| compound | symmetry | system | method | calculated band gap [eV] |
|---|---|---|---|---|
| CdAgLaSb2 | No. 156 | at 2 GPa | DD-RSH-CAM | 0.31 |